Calculated properties

Compound  Case  Theory  Shortest As–Ru bond length, q = 0 [angstrom]  As off-site displacement, q = 0 [angstrom]
B20 ruthenium monosilicide  As-on-Si substitution (As_{Si})  DD-RSH-CAM  2.39  0.01